Simulation summary

Within r2SCAN+rVV10, Reuss's bound at 300 K, Nb3SeS3 (P63/m) is found to have a Reuss bulk modulus at 300 K by r2SCAN of 80.9 GPa. Within r2SCAN, Reuss's bound at 300 K, tetragonal TaW2Pd (P4/nmm) is found to have a Reuss bulk modulus at 300 K by r2SCAN of 254.9 GPa. tetragonal DyPaO4 (I41/amd) was studied in r2SCAN, Reuss's bound at 300 K, where its Reuss bulk modulus at 300 K by r2SCAN equals 205.8 GPa. Within r2SCAN, Reuss's bound at 300 K, rhombohedral CsB4O6 (R-3) is found to have a Reuss bulk modulus at 300 K by r2SCAN of 33.1 GPa.